First-principles data

[r2SCAN+rVV10] TbLu3Br6 (P2/m): average surface energy γ_avg of the Wulff particle = 0.17 J/m2, Wulff area ratio A_{hkl}/A_total for the dominant form = 39 %, flatness of the Wulff polyhedron = 1.1, elongation of the Wulff polyhedron = 5.79, Wulff shape sphericity Ψ = 0.66, ΔEf (5 nm particle) = -1.589 eV atom⁻¹
[r2SCAN] cubic perovskite SrNbO3 (Pm-3m): average surface energy γ_avg of the Wulff particle = 1.36 J/m2, flatness of the Wulff polyhedron = 1, elongation of the Wulff polyhedron = 1, Wulff shape sphericity Ψ = 0.98, ΔEf (5 nm particle) = -2.953 eV atom⁻¹
[r2SCAN] Na2Si2O5 (Pccn) (remark: with most of the surface rearranged): average surface energy γ_avg of the Wulff particle = 1.05 J/m2, Wulff area ratio A_{hkl}/A_total for the dominant form = 46 %, flatness of the Wulff polyhedron = 1.23, elongation of the Wulff polyhedron = 1.1, Wulff shape sphericity Ψ = 0.91, ΔEf (5 nm particle) = -2.594 eV atom⁻¹
[r2SCAN] Ti3Ru4Si (Im-3m): average surface energy γ_avg of the Wulff particle = 2.78 J/m2, flatness of the Wulff polyhedron = 1, elongation of the Wulff polyhedron = 1, Wulff shape sphericity Ψ = 0.96, ΔEf (5 nm particle) = -0.585 eV atom⁻¹
[r2SCAN] KTi4N5 (R-3m): average surface energy γ_avg of the Wulff particle = 0.81 J/m2, Wulff area ratio A_{hkl}/A_total for the dominant form = 57 %, flatness of the Wulff polyhedron = 2.14, elongation of the Wulff polyhedron = 1, Wulff shape sphericity Ψ = 0.77, ΔEf (5 nm particle) = -1.536 eV atom⁻¹
[r2SCAN] Hf18C12Te5 (P-62m) (remark: with most of the surface rearranged): average surface energy γ_avg of the Wulff particle = 0.58 J/m2, Wulff area ratio A_{hkl}/A_total for the dominant form = 80 %, elongation of the Wulff polyhedron = 1
[r2SCAN+rVV10] BaSc2Se4 (Cmcm): average surface energy γ_avg of the Wulff particle = 0.61 J/m2, Wulff area ratio A_{hkl}/A_total for the dominant form = 43 %, flatness of the Wulff polyhedron = 1.17, elongation of the Wulff polyhedron = 1.2, Wulff shape sphericity Ψ = 0.89, ΔEf (5 nm particle) = -1.974 eV atom⁻¹
[r2SCAN] ThSiSe (I4/mmm): average surface energy γ_avg of the Wulff particle = 0.64 J/m2, Wulff area ratio A_{hkl}/A_total for the dominant form = 56 %, flatness of the Wulff polyhedron = 2.72, elongation of the Wulff polyhedron = 1, Wulff shape sphericity Ψ = 0.78, ΔEf (5 nm particle) = -1.203 eV atom⁻¹
[r2SCAN+rVV10] Tl2Pb2S3 (R-3m): average surface energy γ_avg of the Wulff particle = 0.29 J/m2, Wulff area ratio A_{hkl}/A_total for the dominant form = 38 %, flatness of the Wulff polyhedron = 1.78, elongation of the Wulff polyhedron = 1, Wulff shape sphericity Ψ = 0.84, ΔEf (5 nm particle) = -0.489 eV atom⁻¹
[r2SCAN] AlF3 (P2_1/m) (remark: with most of the surface rearranged): average surface energy γ_avg of the Wulff particle = 0.79 J/m2, Wulff area ratio A_{hkl}/A_total for the dominant form = 40 %, flatness of the Wulff polyhedron = 1.24, elongation of the Wulff polyhedron = 1.28, Wulff shape sphericity Ψ = 0.86, ΔEf (5 nm particle) = -3.760 eV atom⁻¹
[r2SCAN] Zr5In2C3H2 (P3m1): average surface energy γ_avg of the Wulff particle = 1.18 J/m2, Wulff area ratio A_{hkl}/A_total for the dominant form = 51 %, flatness of the Wulff polyhedron = 2.02, elongation of the Wulff polyhedron = 1, Wulff shape sphericity Ψ = 0.78, ΔEf (5 nm particle) = -0.657 eV atom⁻¹
[r2SCAN+rVV10] Hf2Ge2SbTe (P4/nmm): average surface energy γ_avg of the Wulff particle = 0.58 J/m2, Wulff area ratio A_{hkl}/A_total for the dominant form = 70 %, flatness of the Wulff polyhedron = 4.74, elongation of the Wulff polyhedron = 1, Wulff shape sphericity Ψ = 0.63, ΔEf (5 nm particle) = -0.522 eV atom⁻¹
[r2SCAN] Hf3TaC4 (Pm-3m): average surface energy γ_avg of the Wulff particle = 1.79 J/m2, Wulff area ratio A_{hkl}/A_total for the dominant form = 100 %, flatness of the Wulff polyhedron = 1, elongation of the Wulff polyhedron = 1, Wulff shape sphericity Ψ = 0.81, ΔEf (5 nm particle) = -0.805 eV atom⁻¹
[r2SCAN] Mg7AlO7 (P4/mmm): average surface energy γ_avg of the Wulff particle = 0.75 J/m2, Wulff area ratio A_{hkl}/A_total for the dominant form = 53 %, flatness of the Wulff polyhedron = 2.4, elongation of the Wulff polyhedron = 1, Wulff shape sphericity Ψ = 0.76, ΔEf (5 nm particle) = -2.590 eV atom⁻¹
[r2SCAN] K2C3O3N3H (Cmcm): average surface energy γ_avg of the Wulff particle = 0.25 J/m2, Wulff area ratio A_{hkl}/A_total for the dominant form = 52 %, flatness of the Wulff polyhedron = 1.88, elongation of the Wulff polyhedron = 1.03, Wulff shape sphericity Ψ = 0.83, ΔEf (5 nm particle) = -0.996 eV atom⁻¹
[r2SCAN] BaLa10Ru7Rh3Si8O (Amm2): average surface energy γ_avg of the Wulff particle = 0.66 J/m2, Wulff area ratio A_{hkl}/A_total for the dominant form = 62 %, flatness of the Wulff polyhedron = 3.49, elongation of the Wulff polyhedron = 1.04, Wulff shape sphericity Ψ = 0.71, ΔEf (5 nm particle) = -0.797 eV atom⁻¹
[r2SCAN] CsLuHf2O6 (P-31m): average surface energy γ_avg of the Wulff particle = 0.46 J/m2, Wulff area ratio A_{hkl}/A_total for the dominant form = 54 %, flatness of the Wulff polyhedron = 3.3, elongation of the Wulff polyhedron = 1, Wulff shape sphericity Ψ = 0.71, ΔEf (5 nm particle) = -3.313 eV atom⁻¹
[r2SCAN] Ca2Pt(OH)2S2 (C2/m): average surface energy γ_avg of the Wulff particle = 0.48 J/m2, Wulff area ratio A_{hkl}/A_total for the dominant form = 30 %, flatness of the Wulff polyhedron = 1.17, elongation of the Wulff polyhedron = 1.98, Wulff shape sphericity Ψ = 0.84, ΔEf (5 nm particle) = -1.667 eV atom⁻¹
[r2SCAN+rVV10] Sr4Au7 (P2/m): average surface energy γ_avg of the Wulff particle = 0.78 J/m2, Wulff area ratio A_{hkl}/A_total for the dominant form = 28 %, flatness of the Wulff polyhedron = 1.54, elongation of the Wulff polyhedron = 1.08, Wulff shape sphericity Ψ = 0.91, ΔEf (5 nm particle) = -0.558 eV atom⁻¹
[r2SCAN] open-framework Si (Si24): average surface energy γ_avg of the Wulff particle = 1.28 J/m2, Wulff area ratio A_{hkl}/A_total for the dominant form = 22 %, flatness of the Wulff polyhedron = 1.06, elongation of the Wulff polyhedron = 1.15, Wulff shape sphericity Ψ = 0.96, ΔEf (5 nm particle) = 0.328 eV atom⁻¹; vs expt.: Si (Fd-3m): surface energy 1.24 J/m²
[r2SCAN+rVV10] Sn4As3 (R-3m): average surface energy γ_avg of the Wulff particle = 0.58 J/m2, Wulff area ratio A_{hkl}/A_total for the dominant form = 26 %, flatness of the Wulff polyhedron = 1.12, elongation of the Wulff polyhedron = 1, Wulff shape sphericity Ψ = 0.95, ΔEf (5 nm particle) = 0.026 eV atom⁻¹
[r2SCAN] Ti6TlB11 (P-6m2): average surface energy γ_avg of the Wulff particle = 0.72 J/m2, Wulff area ratio A_{hkl}/A_total for the dominant form = 85 %, flatness of the Wulff polyhedron = 11.98, elongation of the Wulff polyhedron = 1
[r2SCAN] YHf3Sb2 (P4/nmm): average surface energy γ_avg of the Wulff particle = 1.18 J/m2, Wulff area ratio A_{hkl}/A_total for the dominant form = 41 %, flatness of the Wulff polyhedron = 1.36, elongation of the Wulff polyhedron = 1, Wulff shape sphericity Ψ = 0.90, ΔEf (5 nm particle) = -0.430 eV atom⁻¹
[r2SCAN] zircon-type YAsO4: average surface energy γ_avg of the Wulff particle = 0.87 J/m2, Wulff area ratio A_{hkl}/A_total for the dominant form = 63 %, flatness of the Wulff polyhedron = 1, elongation of the Wulff polyhedron = 1.72, Wulff shape sphericity Ψ = 0.84, ΔEf (5 nm particle) = -2.521 eV atom⁻¹